First-principles data

Task: estimate the BEEF-vdW result for Sn$_9$Ge$_3$Si$_8$ in C2, No. 5.
Answer: calculated band gap E$_g$ 0.00 eV

Q: What does r²SCAN give for Zn$_6$La$_2$Ca in P6/mmm, No. 191 (uniaxial strain ∥ [0001]: -1.5%)?
A: The volume per atom is 22.3 Å3/atom.